Simulation summary

| Compound | Space group | Case | Method | Result |
|---|---|---|---|---|
| PdNiGe2 | P21/c | -1.5% biaxial strain in the (001) plane | PBE | density of states within about 0.4 eV of the Fermi level 0.330 states/eV per atom; energy relative to the unstrained cell 3.245 meV/atom; mean in-plane stress, positive in tension -2.301 GPa |
| orthorhombic HfNb2Si3 | Cmmm, #65 | - | LAK | density of states within about 0.2 eV of the Fermi level 0.441 states/eV per atom |